{"formula": "ZrSnN2Cl2", "case": "two-dimensional crystal, under an in-plane biaxial strain of +1%", "xc": "PBEsol", "ionisation energy [eV]": 7.0}
{"formula": "orthorhombic Zr2NbSiO8", "sg": "Cmmm, No. 65", "xc": "MACE-MPA-0 (machine-learned potential)", "Hill shear modulus [GPa]": 88.59, "Young's modulus E in the Hill approximation [GPa]": 231.6}
{"formula": "orthorhombic Au3PdCu4Sn4", "sg": "Amm2, No. 38", "xc": "PBEsol", "formation energy from the elements [eV per atom]": -0.2}
{"formula": "Sc7InN8", "sg": "C2/m", "case": "+1% biaxial strain in the (010) plane, other dimensions held", "xc": "r2SCAN+D3(BJ)-ATM", "hole effective mass (harmonic mean over directions) [m₀]": 0.414, "E(ε) − E(0) [meV per atom]": 3.722, "average in-plane stress (σ_xx + σ_yy)/2 (tensile > 0) [GPa]": 5.106}
{"formula": "Ga5AlN6", "sg": "R3", "xc": "r2SCAN", "hole effective mass (harmonic mean over directions) [m₀]": 0.498}
{"formula": "hexagonal ordered W0.5Mo0.5Co3", "sg": "P-6m2, No. 187", "case": "(0001) biaxial strain, ε = +1%", "xc": "RPBE", "DOS within ~0.2 eV of E_F [states/eV per atom]": 0.730, "spin polarization around the Fermi energy [%]": -10.69, "largest atomic spin magnetic moment [μ_B]": 0.315}
{"formula": "wurtzite silicon carbide", "case": "(0001) biaxial strain, ε = +1%", "xc": "PBE0@PBE", "calculated direct band gap [eV]": 5.551, "measured": "unstrained SiC (cubic, F-43m): smallest direct gap = 6.0 eV (300 K)"}
{"formula": "HfZrVN3", "sg": "Imm2", "xc": "PBE", "formation energy from the elements [eV per atom]": -1.4}
{"formula": "tetragonal TiNbO4", "sg": "I-4m2, No. 119", "case": "ε_[001] = +1.5%, uniaxial", "xc": "PBEsol", "average transverse strain [%]": -0.409}
{"formula": "hexagonal TaWMoP3", "sg": "P-6m2, No. 187", "case": "P-6m2-type order, 14% pairs of dissimilar atoms", "xc": "PBE", "DOS within ~0.4 eV of E_F [states/eV per atom]": 0.407}
{"formula": "cubic Co2FeSi", "sg": "Fm-3m, No. 225", "xc": "PBE", "remark": "without LO-TO splitting", "ω_max(Γ) [cm-1]": 320}
{"formula": "La3LuO6", "sg": "Cm", "xc": "PBEsol", "remark": "doubtful", "hole effective mass (harmonic mean over directions) [m₀]": 2.688}
{"formula": "orthorhombic K2VF6", "sg": "Cmcm, No. 63", "xc": "r2SCAN", "total magnetic moment per atom [Bohr magnetons per atom]": 0.1}
{"formula": "Mg4ZnCdO6", "sg": "Pm", "case": "+1% biaxial strain in the (001) plane", "xc": "PBE", "electron band mass [m₀]": 0.28}
{"formula": "orthorhombic Rb2Pd3Se4", "sg": "Fddd, No. 70", "case": "(001) in-plane biaxial strain of +1.5%, no out-of-plane cell relaxation", "xc": "PBEsol", "E(ε) − E(0) [meV per atom]": 2.505, "average in-plane stress (σ_xx + σ_yy)/2 (tensile > 0) [GPa]": 1.029}
{"formula": "cubic LiMgIn2", "sg": "F-43m, No. 216", "xc": "revPBE", "DOS within ~0.2 eV of E_F [states/eV per atom]": 0.511, "average v_F [10⁵ m/s]": 9.476}
{"formula": "ordered In0.5Ga0.5S", "case": "two-dimensional crystal", "xc": "PBEsol+D3(BJ)", "remark": "doubtful", "ionisation energy [eV]": 6.1}
{"formula": "tetragonal Sr2HfRuO6", "sg": "P4/mcc, No. 124", "case": "(001) biaxial strain, ε = -1.2%", "xc": "PBE", "calculated bandgap energy [eV]": 0.0}
{"formula": "trigonal ordered Ge0.125Si0.875C", "sg": "P3m1, No. 156", "case": "ε_[0001] = +0.75%, uniaxial", "xc": "PBE", "hole effective mass (harmonic mean over directions) [m₀]": 0.608, "E(ε) − E(0) [meV per atom]": 0.925, "uniaxial stress σ (positive in tension) [GPa]": 3.763}
{"formula": "tetragonal KCuVN2", "sg": "P-4m2, No. 115", "xc": "LAK", "V/N [Å³/atom]": 16}
{"formula": "orthorhombic In3PSb2", "sg": "Imm2, No. 44", "xc": "PET-OMat-S (machine-learned potential)", "Hill shear modulus [GPa]": 22.13, "Young's modulus E in the Hill approximation [GPa]": 56.76, "ν (Hill average)": 0.282, "theoretical Vickers hardness (H_v, empirical model) [GPa]": 3.342, "polycrystalline P-wave velocity [km s⁻¹]": 3.741, "polycrystalline transverse sound velocity [km s⁻¹]": 2.060}
{"formula": "NiPdGe", "sg": "P4/nmm", "xc": "LDA", "remark": "doubtful", "DOS within ~0.2 eV of E_F [states/eV per atom]": 0.154}
{"formula": "orthorhombic AgAu3O8", "sg": "Amm2, No. 38", "xc": "PBE+D3(BJ)", "calculated bandgap energy [eV]": 0.0}
{"formula": "trigonal ReMoS2Te2", "sg": "P3m1, No. 156", "case": "(0001) biaxial strain, ε = +0.8%", "xc": "PBE+D3(BJ)", "unit-cell parameter a [Å]": 3.302, "c-axis lattice parameter [Å]": 12.77, "mass per unit volume [g cm⁻³]": 8.284, "mean nearest-neighbor separation [Å]": 2.506, "minimum distance from S to its nearest neighbors [Å]": 2.366, "maximum first-shell S–neighbour separation r_max [Å]": 2.414}
{"formula": "monoclinic CrFeB8", "sg": "P2/m, No. 10", "case": "ε_[100] = -3%, uniaxial", "xc": "PBE", "calculated bandgap energy [eV]": 0.0}
{"formula": "Bi2InSbTe6", "case": "two-dimensional crystal, under an in-plane biaxial strain of +1.5%", "xc": "HSE03", "remark": "doubtful", "electron affinity [eV]": 4.9}
{"formula": "calcite-type strontium carbonate", "case": "+3% uniaxial deformation along [1-100], cell otherwise fixed", "xc": "PBEsol", "E(ε) − E(0) [meV per atom]": 4.116, "uniaxial stress σ (positive in tension) [GPa]": 3.402}
{"formula": "Ga5P4As", "sg": "Imm2", "case": "on the lattice of Al5P4As", "xc": "PBE", "mean nearest-neighbor separation [Å]": 2.391, "avg. NN distance at the Ga site (4 neighbors) [Å]": 2.404}
{"formula": "tetragonal Co2HfSi2", "sg": "I4/mmm, No. 139", "case": "pressure: 16 GPa", "xc": "PET-MAD-S 1.6 (machine-learned potential)", "V/N [Å³/atom]": 12}
{"formula": "monoclinic RuCo", "sg": "P2/m, No. 10", "xc": "TPSS", "total magnetic moment per atom [Bohr magnetons per atom]": 0.5}
{"formula": "orthorhombic Mo3TiSe8", "sg": "Pmm2, No. 25", "xc": "SCAN", "remark": "doubtful: it includes the strain energy of another functional's geometry", "formation energy from the elements [eV per atom]": -0.7}
{"formula": "orthorhombic WTiO4", "sg": "Cmmm, No. 65", "case": "ε_[010] = +1.6%, uniaxial", "xc": "PBE", "calculated bandgap energy [eV]": 0.0}